First-principles data

amorphous In-Ga oxide (In:Ga = 1:2), O atom (neighbours In at 2.08 Å (which has 5 O), In at 2.13 Å (4 O), In at 2.23 Å (6 O); 3.17 Å from the defect) at an O vacancy (charge +1; the missing O was bonded to 1 In and 2 Ga; nearest metals Ga at 1.7 Å, In at 2.1 Å, Ga at 2.5 Å, In at 3.1 Å and Ga at 3.6 Å)
functional: HSE06 on r²SCAN geometries
remark: not checked against measurements; a learned potential made the glass; this form is never the stable one in HSE06
isotropic ¹⁷O hyperfine constant a_iso: -21.3 MHz
¹⁷O HFC tensor principal value of least magnitude: -11.9 MHz
¹⁷O hyperfine tensor eigenvalue of second-largest magnitude: -12.2 MHz
largest-magnitude principal component of the oxygen-17 hyperfine interaction: -39.7 MHz